Computed values

| formula | symmetry | theory | remark | enthalpy of formation [eV per atom] |
|---|---|---|---|---|
| Bi2LuLa5O6 | Cm, no. 8 | DFT (r2SCAN) | - | -3.0 |
| ZnTiZr4 | P4/mmm, no. 123 | DFT (PBEsol) | - | -0.1 |
| GaAl2Zn9 | P-1, no. 2 | vdW-DF3-opt1 | doubtful: it includes the strain energy of another functional's geometry | 0.0 |
| A15 SnTa3 | - | PET-OMat-S (machine-learned potential) | - | 0.0 |
| NbBiO4 | I4_1/a, no. 88 | DFT (LDA) | doubtful: it includes the strain energy of another functional's geometry | -2.5 |
| LuScAl4S8 | C2/m | DFT (PBEsol) | - | -1.3 |
| MgSbSe2I | C2/m, no. 12 | vdW-DF | - | -0.9 |
| AgBa2N | R3m, no. 160 | DFT (r2SCAN) | - | -0.4 |